At the PET-OMat-S (machine-learned potential) level, Pt4CoNi in P4/nmm shows a mean atomic volume of 14.1 Å³ per atom.